Relaxed structures from a DFT study of F on O's site next to Li on Be's site in BeO (P63mc)

They can include metastable forms and reference structures, such as a clean host or a free molecule. Learned potentials proposed many of the starting structures, and made any amorphous part.

A periodic cell (Be149FLiO149, charge +1, net moment 1 μB), relaxed in HSE06:
300
Lattice="13.4213 0 0 -6.7107 11.6232 0 0 0 13.0724" pbc="T T T"
Be -0.012 1.523 -0.001
Be 5.376 1.539 0
Be 10.733 1.548 -0.001
Be 1.324 3.721 0.035
Be -1.361 3.864 0.004
Be 9.39 3.873 -0.001
Be -2.714 6.203 -0.001
Be -0.142 6.261 0.035
Be -4.032 8.527 -0.001
Be -5.369 10.842 -0.001
Be -2.688 10.846 -0.001
Be -0.006 10.861 0
O 0 1.549 1.646
O 5.368 1.545 1.649
O 8.052 1.55 1.647
O 2.684 1.552 1.645
O 10.737 1.551 1.646
O -1.343 3.874 1.648
O 1.339 3.876 1.636
O 6.712 3.873 1.647
O 9.395 3.875 1.646
O -2.685 6.2 1.646
O -0.001 6.196 1.636
O 8.058 6.201 1.648
O -4.026 8.525 1.646
O -1.341 8.523 1.645
O 6.71 8.524 1.646
O -5.368 10.849 1.646
O -2.686 10.848 1.646
O -0.005 10.852 1.649
O 2.683 10.851 1.647
O 5.372 10.853 1.648
O 4.033 3.868 1.652
O 5.376 6.196 1.651
O 1.339 8.533 1.652
O 4.027 8.532 1.65
O 2.688 6.202 1.894
Be 1.342 0.769 2.181
Be 4.029 0.77 2.181
Be 6.712 0.776 2.182
Be 9.393 0.778 2.179
Be 12.075 0.773 2.182
Be -0.021 3.08 2.19
Be 2.7 3.087 2.189
Be 5.384 3.084 2.181
Be 8.054 3.097 2.179
Be 10.728 3.095 2.182
Be -1.37 5.416 2.19
Be 1.258 5.376 2.222
Be 4.122 5.373 2.208
Be 6.728 5.422 2.179
Be 9.391 5.423 2.182
Be -2.69 7.753 2.181
Be -0.003 7.77 2.189
Be 5.375 7.753 2.178
Be 8.053 7.751 2.179
Be 2.688 7.858 2.207
Be -4.028 10.073 2.18
Be -1.345 10.079 2.181
Be 1.336 10.095 2.181
Be 4.033 10.09 2.179
Be 6.712 10.074 2.179
O 1.342 0.775 3.824
O 4.025 0.775 3.825
O 6.711 0.775 3.826
O 9.395 0.776 3.825
O 12.079 0.776 3.825
O 0.001 3.1 3.825
O 2.682 3.1 3.826
O 5.368 3.098 3.827
O 8.053 3.1 3.825
O 10.737 3.1 3.825
O -1.342 5.426 3.825
O 1.336 5.421 3.835
O 4.029 5.422 3.837
O 6.712 5.425 3.826
O 9.396 5.424 3.825
O -2.685 7.749 3.824
O -0.001 7.748 3.826
O 5.369 7.75 3.826
O 8.053 7.749 3.825
O 2.683 7.752 3.837
O -4.027 10.074 3.825
O -1.343 10.073 3.825
O 1.341 10.075 3.827
O 4.027 10.075 3.826
O 6.711 10.074 3.825
Be -0.002 1.542 4.361
Be 2.684 1.54 4.36
Be 5.37 1.546 4.36
Be 10.735 1.549 4.36
Be 8.053 1.55 4.359
Be -1.348 3.871 4.362
Be 1.342 3.854 4.374
Be 4.03 3.856 4.37
Be 6.714 3.873 4.361
Be 9.393 3.874 4.36
Be -2.692 6.202 4.361
Be -0.018 6.21 4.373
Be 2.688 6.201 4.383
Be 5.387 6.209 4.368
Be 8.055 6.201 4.36
Be -4.029 8.525 4.359
Be -1.351 8.529 4.36
Be 1.328 8.537 4.37
Be 4.044 8.535 4.368
Be 6.716 8.527 4.359
Be -5.369 10.846 4.359
Be -2.687 10.847 4.359
Be -0.003 10.852 4.36
Be 2.685 10.853 4.361
Be 5.371 10.85 4.36
O 0 1.55 6.003
O 2.683 1.549 6.002
O 5.367 1.549 6.003
O 8.052 1.55 6.004
O 10.736 1.55 6.003
O -1.343 3.874 6.003
O 1.342 3.876 6.009
O 4.026 3.875 6.006
O 6.711 3.874 6.003
O 9.394 3.874 6.003
O -2.685 6.199 6.003
O 0 6.199 6.009
O 2.683 6.199 6.01
O 5.367 6.199 6.006
O 8.052 6.199 6.003
O -4.027 8.524 6.003
O -1.343 8.524 6.002
O 1.341 8.524 6.006
O 4.025 8.524 6.006
O 6.71 8.524 6.003
O -5.369 10.848 6.003
O -2.685 10.848 6.003
O -0.001 10.848 6.003
O 2.684 10.849 6.003
O 5.368 10.849 6.003
Be 1.341 0.772 6.536
Be 4.027 0.773 6.536
Be 6.711 0.776 6.536
Be 9.394 0.776 6.537
Be 12.077 0.774 6.536
Be -0.007 3.094 6.535
Be 2.687 3.093 6.537
Be 5.374 3.096 6.538
Be 8.053 3.098 6.537
Be 10.733 3.098 6.536
Be -1.35 5.422 6.535
Be 1.341 5.424 6.543
Be 4.031 5.423 6.544
Be 6.714 5.422 6.538
Be 9.392 5.423 6.536
Be 8.052 7.749 6.537
Be -2.688 7.75 6.536
Be -0.005 7.755 6.537
Be 2.685 7.755 6.544
Be 5.372 7.751 6.54
Be -4.028 10.073 6.536
Be -1.344 10.076 6.536
Be 1.341 10.08 6.538
Be 4.026 10.078 6.538
Be 6.711 10.074 6.537
O 1.341 0.774 8.182
O 4.025 0.774 8.181
O 6.71 0.775 8.18
O 9.394 0.775 8.182
O 12.078 0.775 8.181
O -0.003 3.098 8.18
O 2.684 3.096 8.179
O 5.369 3.099 8.18
O 8.052 3.099 8.182
O 10.736 3.1 8.182
O -1.346 5.423 8.18
O 1.344 5.426 8.201
O 4.025 5.425 8.189
O 6.711 5.423 8.181
O 9.394 5.424 8.181
O -2.686 7.749 8.182
O 2.684 7.748 8.189
O 5.369 7.749 8.181
O 8.052 7.749 8.181
O -0.004 7.751 8.179
O -4.028 10.073 8.182
O -1.344 10.074 8.181
O 1.341 10.075 8.18
O 4.025 10.075 8.181
O 6.71 10.073 8.181
Be -0.003 1.542 8.71
Be 2.685 1.542 8.712
Be 5.369 1.547 8.712
Be 8.052 1.55 8.714
Be 10.735 1.548 8.713
Be -1.348 3.871 8.71
Be 1.341 3.854 8.689
Be 4.031 3.869 8.712
Be 6.712 3.874 8.715
Be 9.392 3.874 8.713
Be -2.693 6.201 8.71
Be -0.019 6.209 8.689
Be 2.7 6.209 8.716
Be 5.376 6.202 8.715
Be 8.052 6.2 8.713
Be -4.03 8.525 8.713
Be -1.349 8.529 8.712
Be 1.339 8.531 8.712
Be 4.032 8.53 8.715
Be 6.712 8.525 8.715
Be -5.37 10.846 8.713
Be -2.687 10.848 8.713
Be 5.369 10.848 8.713
Be -0.002 10.851 8.712
Be 2.684 10.85 8.715
O -0.001 1.549 10.359
O 2.682 1.549 10.361
O 5.368 1.545 10.357
O 8.052 1.55 10.36
O 10.737 1.55 10.36
O -1.343 3.875 10.362
O 1.338 3.868 10.354
O 4.026 3.861 10.353
O 6.711 3.873 10.361
O 9.395 3.875 10.36
O -2.686 6.2 10.359
O -0.008 6.199 10.354
O 2.677 6.196 10.408
O 5.376 6.201 10.354
O 8.056 6.2 10.358
O -4.027 8.524 10.36
O -1.345 8.523 10.361
O 1.33 8.532 10.353
O 4.032 8.53 10.354
O 6.711 8.525 10.361
O -5.369 10.848 10.36
O -2.687 10.847 10.36
O 2.683 10.85 10.361
O -0.005 10.851 10.357
O 5.37 10.851 10.358
Be 1.326 5.415 10.677
Be 1.341 0.769 10.89
Be 4.029 0.771 10.889
Be 6.71 0.775 10.891
Be 9.393 0.776 10.892
Be 12.075 0.771 10.889
Be -0.014 3.085 10.882
Be 2.695 3.09 10.883
Be 5.376 3.089 10.892
Be 8.052 3.098 10.892
Be 10.729 3.095 10.89
Be -1.362 5.42 10.882
Be 4.068 5.4 10.909
Be 6.719 5.424 10.894
Be 9.39 5.423 10.889
Be 5.369 7.75 10.894
Be 8.051 7.749 10.892
Be -2.69 7.752 10.89
Be -0.003 7.764 10.883
Be 2.683 7.798 10.909
Be -4.028 10.073 10.891
Be -1.345 10.078 10.889
Be 1.336 10.086 10.892
Be 4.029 10.082 10.894
Be 6.71 10.073 10.892
O 1.341 0.774 12.541
O 4.025 0.772 12.539
O 6.71 0.775 12.539
O 9.395 0.781 12.539
O 12.078 0.777 12.538
O -0.011 3.083 12.54
O 2.676 3.104 12.541
O 5.386 3.069 12.54
O 8.058 3.097 12.539
O 10.736 3.099 12.54
F 1.191 5.337 12.519
O 4.152 5.339 12.515
O -1.362 5.424 12.54
O 6.741 5.421 12.539
O 9.395 5.423 12.538
O -2.686 7.749 12.541
O 0 7.74 12.541
O 5.365 7.747 12.54
O 8.053 7.75 12.54
O 2.673 7.901 12.515
O -4.027 10.073 12.539
O -1.346 10.075 12.539
O 1.323 10.104 12.54
O 4.039 10.102 12.539
O 6.712 10.074 12.54
Li 2.695 6.206 12.883
Be 2.691 1.53 13.071
Be 8.052 1.55 13.071
Be 4.066 3.861 13.064
Be 6.719 3.87 13.067
Be 5.389 6.183 13.057
Be 8.058 6.201 13.071
Be -1.356 8.54 13.071
Be 6.707 8.522 13.069
Be 1.351 8.566 13.063
Be 4.022 8.55 13.057
Be 2.684 10.859 13.067
Be 5.372 10.853 13.071

A periodic cell (Be149FLiO149), relaxed in HSE06:
300
Lattice="13.4213 0 0 -6.7107 11.6232 0 0 0 13.0724" pbc="T T T"
Be -0.008 1.529 0.003
Be 2.692 1.538 0.001
Be 5.375 1.544 0.003
Be 8.052 1.55 0
Be 10.734 1.548 0.001
Be 1.334 3.738 0.044
Be -1.355 3.867 0.008
Be 9.391 3.873 0.001
Be -2.707 6.203 0.003
Li 2.734 6.228 0.001
Be 8.054 6.2 0.001
Be -0.123 6.261 0.044
Be -4.032 8.526 0.001
Be -1.349 8.537 0.001
Be -5.37 10.843 0.001
Be -2.687 10.848 0.001
Be -0.003 10.858 0.003
Be 5.37 10.85 0.001
O -0.001 1.55 1.647
O 5.368 1.547 1.65
O 8.052 1.55 1.647
O 2.683 1.551 1.645
O 10.737 1.55 1.647
O -1.343 3.874 1.648
O 1.339 3.873 1.639
O 6.711 3.873 1.646
O 9.395 3.875 1.647
O -2.685 6.199 1.647
O -0.003 6.197 1.639
O 5.367 6.197 1.648
O 8.054 6.2 1.648
O -4.027 8.524 1.647
O -1.342 8.523 1.645
O 4.024 8.525 1.648
O 6.709 8.523 1.646
O -5.369 10.848 1.647
O -2.686 10.848 1.646
O 2.683 10.85 1.646
O -0.004 10.85 1.65
O 5.37 10.85 1.648
O 4.028 3.87 1.65
O 1.339 8.528 1.65
O 2.674 6.193 1.791
Be 1.343 0.772 2.181
Be 4.028 0.775 2.18
Be 6.71 0.775 2.181
Be 9.393 0.773 2.178
Be 12.076 0.771 2.181
Be -0.007 3.095 2.19
Be 2.698 3.101 2.185
Be 5.368 3.101 2.179
Be 8.049 3.099 2.178
Be 10.731 3.097 2.182
Be -1.35 5.421 2.19
Be 1.361 5.436 2.212
Be 4.012 5.433 2.194
Be 6.703 5.426 2.177
Be 9.389 5.424 2.181
Be 2.684 7.733 2.194
Be 5.36 7.744 2.172
Be 8.048 7.749 2.178
Be -2.687 7.751 2.181
Be 0.008 7.76 2.185
Be -4.028 10.073 2.179
Be -1.342 10.076 2.18
Be 1.343 10.073 2.179
Be 4.024 10.067 2.177
Be 6.708 10.07 2.178
O 1.341 0.775 3.825
O 4.025 0.775 3.825
O 6.71 0.775 3.827
O 9.394 0.776 3.825
O 12.078 0.775 3.826
O -0.002 3.097 3.828
O 2.682 3.101 3.828
O 5.37 3.097 3.828
O 8.053 3.099 3.825
O 10.736 3.099 3.826
O -1.346 5.424 3.828
O 6.713 5.423 3.826
O 9.394 5.424 3.826
O -2.686 7.749 3.825
O -0.001 7.747 3.828
O 5.367 7.748 3.827
O 8.052 7.749 3.825
O -4.028 10.073 3.825
O -1.344 10.073 3.825
O 1.34 10.076 3.828
O 4.027 10.076 3.826
O 6.71 10.073 3.825
O 1.324 5.414 3.854
O 4.038 5.416 3.853
O 2.683 7.763 3.853
Be -0.002 1.546 4.359
Be 2.684 1.549 4.357
Be 8.052 1.55 4.357
Be 10.735 1.548 4.358
Be 5.369 1.55 4.357
Be -1.345 3.873 4.36
Be 1.339 3.872 4.369
Be 4.031 3.875 4.364
Be 6.71 3.875 4.357
Be 9.392 3.874 4.358
Be -2.689 6.2 4.358
Be -0.004 6.198 4.369
Be 2.686 6.201 4.352
Be 5.37 6.198 4.362
Be 8.05 6.199 4.356
Be -4.029 8.524 4.357
Be -1.343 8.524 4.357
Be 1.345 8.528 4.364
Be 4.026 8.526 4.362
Be 6.707 8.522 4.355
Be -5.37 10.846 4.357
Be -2.686 10.848 4.357
Be 0 10.849 4.357
Be 2.684 10.848 4.356
Be 5.367 10.847 4.356
O -0.001 1.549 6.004
O 2.683 1.548 6.003
O 5.368 1.549 6.004
O 8.052 1.55 6.004
O 10.736 1.55 6.004
O -1.344 3.874 6.005
O 1.341 3.871 6.014
O 4.026 3.87 6.011
O 6.711 3.874 6.003
O 9.394 3.874 6.004
O -2.686 6.199 6.004
O -0.004 6.2 6.014
O 2.683 6.198 6.011
O 5.371 6.2 6.01
O 8.053 6.199 6.003
O -4.027 8.524 6.003
O -1.345 8.525 6.003
O 1.338 8.526 6.011
O 4.028 8.526 6.01
O 6.712 8.525 6.002
O -5.369 10.848 6.003
O -2.686 10.848 6.003
O -0.002 10.849 6.004
O 2.684 10.85 6.003
O 5.369 10.849 6.003
Be 1.342 0.773 6.535
Be 4.027 0.774 6.535
Be 6.71 0.775 6.535
Be 9.394 0.774 6.536
Be 12.078 0.773 6.535
Be -0.003 3.096 6.535
Be 2.687 3.096 6.535
Be 5.37 3.098 6.536
Be 8.051 3.099 6.536
Be 10.734 3.098 6.536
Be -1.347 5.424 6.535
Be 1.345 5.426 6.535
Be 4.027 5.425 6.535
Be 6.711 5.424 6.536
Be 9.392 5.424 6.535
Be 2.685 7.75 6.535
Be 5.37 7.75 6.536
Be 8.051 7.749 6.535
Be -2.687 7.75 6.535
Be -0.002 7.753 6.535
Be -4.028 10.073 6.535
Be -1.343 10.075 6.534
Be 1.342 10.076 6.536
Be 4.026 10.075 6.536
Be 6.71 10.073 6.535
O 1.341 0.774 8.182
O 4.026 0.774 8.182
O 6.711 0.776 8.181
O 9.395 0.776 8.182
O 12.079 0.776 8.182
O -0.003 3.098 8.183
O 2.683 3.095 8.18
O 5.371 3.098 8.18
O 8.054 3.099 8.182
O 10.737 3.1 8.183
O -1.346 5.423 8.183
O 1.343 5.425 8.195
O 4.027 5.425 8.185
O 6.714 5.422 8.18
O 9.395 5.424 8.182
O -2.686 7.749 8.182
O 2.685 7.749 8.185
O 8.053 7.749 8.181
O -0.005 7.751 8.18
O 5.372 7.751 8.178
O -4.027 10.073 8.182
O -1.344 10.074 8.181
O 1.342 10.077 8.18
O 4.026 10.078 8.18
O 6.711 10.074 8.181
Be -0.002 1.545 8.712
Be 2.685 1.546 8.713
Be 5.37 1.549 8.713
Be 8.052 1.55 8.714
Be 10.736 1.549 8.714
Be -1.346 3.872 8.712
Be 1.343 3.861 8.693
Be 4.031 3.871 8.711
Be 6.711 3.875 8.715
Be 9.393 3.874 8.714
Be -2.69 6.201 8.712
Be -0.011 6.207 8.693
Be 2.699 6.208 8.715
Be 5.374 6.202 8.713
Be 8.052 6.2 8.714
Be -4.029 8.524 8.714
Be -1.346 8.527 8.713
Be 1.341 8.529 8.711
Be 4.031 8.528 8.713
Be 6.71 8.524 8.715
Be -5.37 10.847 8.714
Be -2.685 10.848 8.713
Be 2.685 10.849 8.715
Be 5.368 10.848 8.714
Be 0 10.85 8.713
O 4.027 3.858 10.346
O 5.38 6.204 10.346
O 1.328 8.533 10.346
O 4.036 8.532 10.346
O 2.683 1.548 10.362
O 5.369 1.545 10.358
O 0.001 1.55 10.361
O 8.052 1.55 10.36
O 10.738 1.551 10.361
O -1.341 3.875 10.364
O 1.34 3.872 10.355
O 6.712 3.873 10.361
O 9.396 3.875 10.361
O -2.684 6.2 10.36
O -0.004 6.199 10.354
O 2.68 6.197 10.385
O 8.058 6.2 10.358
O -4.026 8.524 10.361
O -1.345 8.524 10.361
O 6.714 8.526 10.36
O -5.368 10.849 10.361
O -2.686 10.848 10.36
O -0.004 10.852 10.358
O 2.684 10.85 10.361
O 5.372 10.853 10.358
Be 1.338 5.422 10.72
Be 1.343 0.771 10.893
Be 4.029 0.773 10.891
Be 6.71 0.775 10.894
Be 9.393 0.775 10.894
Be 12.077 0.772 10.892
Be -0.008 3.09 10.886
Be 2.697 3.095 10.885
Be 5.372 3.094 10.895
Be 8.051 3.099 10.894
Be 10.732 3.097 10.893
Be -1.354 5.423 10.886
Be 4.061 5.407 10.911
Be 6.714 5.426 10.896
Be 9.391 5.424 10.892
Be 5.367 7.748 10.893
Be 8.051 7.749 10.894
Be -2.688 7.752 10.893
Be 0.002 7.762 10.885
Be 2.686 7.788 10.911
Be -4.028 10.073 10.893
Be -1.343 10.077 10.891
Be 1.338 10.08 10.895
Be 4.03 10.076 10.896
Be 6.71 10.072 10.894
O 1.342 0.775 12.541
O 4.026 0.772 12.539
O 6.71 0.775 12.54
O 9.395 0.782 12.539
O 12.08 0.779 12.539
O -0.005 3.089 12.542
O 2.677 3.104 12.538
O 5.386 3.07 12.539
O 8.059 3.097 12.539
O 10.738 3.1 12.541
F 1.209 5.348 12.494
O 4.155 5.34 12.488
O -1.355 5.425 12.542
O 6.743 5.421 12.538
O 9.398 5.424 12.539
O -2.685 7.75 12.541
O -0.001 7.741 12.538
O 5.366 7.748 12.535
O 8.054 7.75 12.54
O 2.676 7.903 12.488
O -4.027 10.074 12.54
O -1.345 10.075 12.539
O 1.324 10.104 12.539
O 4.04 10.104 12.538
O 6.712 10.075 12.54
Be 4.062 3.881 13.069
Be 6.715 3.873 13.069
Be 5.373 6.179 13.061
Be 4.011 8.539 13.061
Be 6.701 8.519 13.07
Be 1.365 8.552 13.069
Be 2.685 10.853 13.069

A periodic cell (Be149FLiO149, charge -2), relaxed in HSE06:
300
Lattice="13.4213 0 0 -6.7107 11.6232 0 0 0 13.0724" pbc="T T T"
Be -0.006 1.519 0.017
Be 2.674 1.571 0.016
Be 5.363 1.556 0.004
Be 10.741 1.552 0.003
Be -1.302 3.863 0.013
Be 4.006 3.896 0
Be 9.407 3.878 0
Be -5.367 10.841 0.006
Be 5.37 10.848 0.004
Be -2.692 10.864 0.002
Be 0.152 5.782 0.081
Be 1.246 3.849 0.198
O 8.053 1.549 1.648
O 6.712 3.87 1.647
O 9.395 3.87 1.648
O -2.687 6.191 1.645
O 5.366 6.187 1.645
O 8.055 6.195 1.646
O -4.029 8.517 1.646
O 1.339 8.529 1.643
O 4.023 8.518 1.649
O 6.709 8.513 1.646
O 2.685 10.849 1.646
O -0.004 10.852 1.647
O -0.02 1.496 1.668
O 2.7 1.503 1.666
O 5.37 1.542 1.655
O 10.734 1.54 1.653
O -1.34 3.853 1.672
O 4.024 3.853 1.666
Be 1.328 5.304 1.679
O -0.056 6.231 1.684
O -1.355 8.539 1.65
O -5.37 10.83 1.654
O -2.687 10.841 1.652
O 5.365 10.831 1.654
O 1.351 3.661 1.817
O 2.68 6.178 1.793
Be 12.069 0.748 2.188
Be 1.342 0.759 2.19
Be 4.032 0.756 2.186
Be 6.71 0.77 2.178
Be 9.393 0.767 2.177
Be 2.712 3.042 2.246
Be 5.363 3.099 2.179
Be 8.051 3.099 2.176
Be 10.739 3.094 2.183
Be -1.33 5.424 2.197
Be 3.988 5.417 2.197
Be 6.7 5.423 2.171
Be 9.399 5.423 2.172
Be -2.674 7.744 2.168
Be 0.003 7.742 2.159
Be 2.659 7.702 2.18
Be 5.35 7.733 2.165
Be 8.051 7.742 2.173
Be -4.025 10.063 2.178
Be -1.342 10.067 2.174
Be 1.341 10.058 2.165
Be 4.017 10.051 2.173
Be 6.706 10.059 2.178
Be -0.017 3.039 2.25
O 1.341 0.762 3.842
O 4.032 0.762 3.838
O 6.712 0.773 3.828
O 9.391 0.772 3.827
O 12.07 0.759 3.839
O 5.379 3.089 3.833
O 8.053 3.096 3.826
O 10.726 3.089 3.833
O -1.358 5.41 3.843
O 6.715 5.419 3.824
O 9.391 5.419 3.823
O -2.688 7.744 3.822
O 5.368 7.742 3.823
O 8.052 7.744 3.823
O -0.004 7.754 3.831
O 2.681 7.76 3.848
O -4.027 10.067 3.829
O -1.344 10.074 3.827
O 1.339 10.078 3.822
O 4.023 10.07 3.826
O 6.709 10.065 3.829
O -0.029 3.064 3.881
O 2.713 3.067 3.883
O 4.045 5.403 3.859
O 1.327 5.396 3.966
Be 0.025 6.178 4.342
Be 2.651 6.172 4.323
Be -1.337 8.516 4.345
Be 1.339 8.517 4.346
Be -0.007 1.533 4.381
Be 2.689 1.537 4.381
Be 5.37 1.546 4.36
Be 8.052 1.547 4.356
Be 10.733 1.543 4.361
Be -1.348 3.867 4.37
Be 1.341 3.884 4.36
Be 4.032 3.868 4.376
Be 6.71 3.872 4.355
Be 9.393 3.871 4.355
Be -2.683 6.194 4.352
Be 5.363 6.19 4.354
Be 8.051 6.194 4.351
Be -4.026 8.517 4.352
Be 4.016 8.513 4.35
Be 6.704 8.514 4.351
Be -5.37 10.84 4.361
Be -2.682 10.841 4.36
Be 0.001 10.844 4.351
Be 2.68 10.841 4.351
Be 5.361 10.837 4.359
O -0.003 1.533 6.024
O 2.684 1.534 6.024
O 5.368 1.547 6.01
O 10.734 1.546 6.009
O 8.052 1.55 6.006
O 1.34 3.848 6.036
O -1.352 3.867 6.013
O 4.033 3.865 6.02
O 6.713 3.873 6.005
O 9.391 3.873 6.005
O -2.699 6.202 5.997
O -0.022 6.209 6.021
O 2.698 6.205 6.018
O 5.381 6.201 6.002
O 8.053 6.199 6.001
O -4.031 8.524 6.002
O -1.355 8.532 5.994
O 1.339 8.534 5.994
O 4.035 8.53 5.999
O 6.713 8.523 6.001
O -5.37 10.842 6.01
O -2.688 10.848 6.008
O 5.369 10.845 6.007
O -0.003 10.852 6.001
O 2.684 10.851 6.001
Be 1.341 0.769 6.55
Be 4.025 0.773 6.546
Be 6.709 0.774 6.538
Be 9.393 0.773 6.537
Be 12.076 0.77 6.544
Be -0.001 3.095 6.541
Be 2.681 3.095 6.543
Be 5.369 3.099 6.542
Be 8.051 3.1 6.538
Be 10.734 3.098 6.54
Be -1.353 5.425 6.519
Be 1.342 5.425 6.498
Be 4.03 5.426 6.522
Be 6.712 5.425 6.534
Be 9.392 5.425 6.533
Be -2.686 7.75 6.529
Be 5.369 7.749 6.529
Be 8.052 7.748 6.533
Be -0.006 7.759 6.512
Be 2.685 7.752 6.514
Be -4.028 10.071 6.538
Be -1.345 10.075 6.532
Be 1.34 10.074 6.53
Be 4.025 10.072 6.532
Be 6.709 10.07 6.537
O -1.372 5.417 8.149
O -0.011 7.782 8.141
O 2.689 7.775 8.149
O 1.341 0.776 8.193
O 4.023 0.782 8.191
O 6.709 0.782 8.183
O 9.393 0.781 8.183
O 12.077 0.778 8.188
O -0.007 3.099 8.187
O 2.683 3.101 8.188
O 5.373 3.099 8.185
O 8.052 3.101 8.184
O 10.731 3.097 8.185
O 1.341 5.436 8.164
O 4.049 5.421 8.157
O 6.719 5.423 8.177
O 9.389 5.424 8.179
O -2.69 7.753 8.173
O 5.375 7.755 8.171
O 8.053 7.751 8.18
O -4.029 10.077 8.184
O -1.349 10.088 8.175
O 1.341 10.091 8.171
O 4.028 10.086 8.175
O 6.712 10.076 8.183
Be -0.039 6.229 8.631
Be -0.001 1.555 8.725
Be 2.681 1.562 8.732
Be 5.367 1.555 8.723
Be 8.051 1.553 8.719
Be 10.735 1.553 8.722
Be -1.346 3.879 8.713
Be 1.338 3.883 8.697
Be 4.025 3.878 8.716
Be 6.709 3.877 8.72
Be 9.394 3.877 8.719
Be -2.69 6.202 8.71
Be 2.718 6.225 8.655
Be 5.376 6.203 8.707
Be 8.053 6.2 8.717
Be -4.026 8.526 8.716
Be -1.346 8.537 8.709
Be 1.339 8.533 8.698
Be 4.029 8.534 8.706
Be 6.71 8.525 8.716
Be -5.37 10.852 8.723
Be -2.687 10.857 8.72
Be -0.002 10.854 8.715
Be 2.683 10.852 8.715
Be 5.368 10.852 8.718
O -0.085 6.246 10.212
O 4.022 3.868 10.347
O 2.749 6.236 10.254
O 5.396 6.211 10.337
O 1.337 8.544 10.319
O -1.368 8.555 10.338
O 4.051 8.55 10.332
O 0.003 1.557 10.363
O 2.672 1.571 10.374
O 5.364 1.555 10.362
O 8.052 1.556 10.362
O 10.739 1.555 10.364
O -1.343 3.877 10.354
O 1.331 3.919 10.351
O 6.711 3.877 10.363
O 9.396 3.877 10.363
O -2.697 6.206 10.352
O 8.06 6.203 10.358
O -4.031 8.532 10.358
O 6.719 8.531 10.358
O -5.369 10.855 10.365
O -2.697 10.867 10.36
O -0.007 10.862 10.354
O 2.688 10.86 10.355
O 5.377 10.859 10.358
Be 1.328 5.534 10.606
Be 1.341 0.785 10.908
Be 4.015 0.793 10.903
Be 6.705 0.781 10.899
Be 9.396 0.779 10.898
Be 12.084 0.781 10.901
Be 0.006 3.115 10.916
Be 2.663 3.141 10.93
Be 5.357 3.107 10.906
Be 8.052 3.105 10.899
Be 10.745 3.107 10.904
Be -1.335 5.441 10.869
Be 4.049 5.427 10.887
Be 6.715 5.432 10.899
Be 9.401 5.43 10.899
Be -2.679 7.759 10.893
Be -0.011 7.781 10.912
Be 2.69 7.789 10.898
Be 5.367 7.754 10.89
Be 8.055 7.752 10.895
Be -4.028 10.08 10.898
Be -1.351 10.087 10.899
Be 1.339 10.078 10.897
Be 4.032 10.081 10.897
Be 6.712 10.077 10.898
F 1.257 6.053 12.007
O 4.014 0.79 12.544
O 6.706 0.794 12.54
O 9.398 0.794 12.54
O 12.076 0.764 12.543
O -0.021 3.021 12.546
O 5.375 3.082 12.544
O 8.059 3.104 12.541
O 10.741 3.097 12.547
O -1.323 5.398 12.511
O 4.149 5.354 12.469
O 6.746 5.425 12.538
O 9.415 5.426 12.54
O 8.058 7.749 12.538
O -2.684 7.753 12.534
O 5.374 7.752 12.531
O -0.029 7.92 12.496
O 2.702 7.949 12.474
O -4.029 10.073 12.542
O -1.369 10.123 12.537
O 1.337 10.148 12.531
O 4.049 10.117 12.537
O 6.715 10.071 12.542
O 1.343 0.761 12.552
O 2.651 3.116 12.567
Be 1.333 8.55 13.032
Be 8.052 1.556 13.071
Be 6.706 3.877 13.068
Be -2.637 6.201 13.067
Li 2.671 6.195 13.05
Be 5.358 6.179 13.056
Be 8.068 6.196 13.071
Be -4.018 8.519 13.07
Be -1.323 8.545 13.063
Be 4.008 8.545 13.06
Be 6.704 8.514 13.069
Be -0.007 10.863 13.066
Be 2.686 10.859 13.065
